Calculated properties

Na2BeB2O5 [C2/c] / DFT-r2SCAN / u_rms(B) along a at 298 K: 0.080 Å / √⟨u_b²⟩ of B at 298 K: 0.078 Å / rms vibrational amplitude of boron in the c direction at 298 K: 0.099 Å / u_rms(O) along a at 298 K: 0.095 Å / √⟨u_b²⟩ of O at 298 K: 0.084 Å / rms vibrational amplitude of oxygen in the c direction at 298 K: 0.117 Å
Zr2N2Se [P63/mmc, No. 194] / DFT-r2SCAN / rms vibrational amplitude of zirconium in the c direction at 298 K: 0.059 Å / 298 K rms displacement ⟨u_⊥c²⟩^(1/2) of zirconium atoms: 0.059 Å / rms vibrational amplitude of nitrogen in the c direction at 298 K: 0.067 Å / 298 K rms displacement ⟨u_⊥c²⟩^(1/2) of nitrogen atoms: 0.070 Å / rms vibrational amplitude of selenium in the c direction at 298 K: 0.067 Å / 298 K rms displacement ⟨u_⊥c²⟩^(1/2) of selenium atoms: 0.069 Å